First-principles data

Crystal, Space group, Case, Theory, Surface energy σ [J m-2]
MoRu2, C2/m, "(110) surface, 7.8 Å film", PET-OMat-S (machine-learned potential), 2.8